A (001)-oriented surface of LaBiO4 (No. 15) (8.3 Å thick film) was studied in GGA-PBEsol, where its ionization energy equals 5.80 eV.
Within GGA-PBEsol, a (010)-oriented surface of CdGa4Bi4S (No. 160) (6.6 Å thick film) is found to have an ionization energy of 4.37 eV.